r2SCAN gives an O atom (bonded to 2 In, 1 Ga and 1 Zn; 3.23 Å from the defect) at an O vacancy holding two H (charge 0; as two H on metals; the missing O was bonded to 1 Ga and 2 Zn; nearest metals Zn at 1.5 Å, Zn at 2.7 Å, Zn at 2.8 Å, Zn at 3.5 Å and Ga at 3.5 Å) in amorphous form of InGaZnO4 (remark: such values missed their lab check; a learned potential made the glass; the structure isn't a minimum in HSE06; includes a lasting rearrangement of the glass) a quadrupole coupling C_Q of ¹⁷O of -1.59 MHz and a field-gradient asymmetry η of 0.77.